Calculated properties

clean Ru(0001) vs. SiOCH modelled as methylated a-SiO2 with 2.8 Si-CH3/nm² and 1.4 OH/nm², initial uptake of bis(ethylcyclopentadienyl)ruthenium after the inhibitor pentanenitrile (100 Pa; a layer with a one-molecule gap in each cell wherever it stays), p_precursor = 10 Pa by transition-state theory on rev-vdW-DF2//r2SCAN+rVV10 (no better than guessing on published processes) (remark: this method missed its lab check on sticking probabilities; first steps on ideal surfaces, not a film's selectivity; one patch of a glass that a learned potential made; the slab may have a lower form; this approach missed its lab check on selectivity; uptake on Ru(0001) is rough; uptake on SiOCH may be too high) -> decadic logarithm of the uptake rate ratio r(Ru(0001))/r(SiOCH) at 250 °C 13.3, decadic logarithm of the uptake rate ratio r(Ru(0001))/r(SiOCH) at 350 °C 10.5